{"formula": "Mg5ZnSe6", "sg": "Cmmm", "xc": "GGA-PBEsol", "calculated bandgap [eV]": 0.6}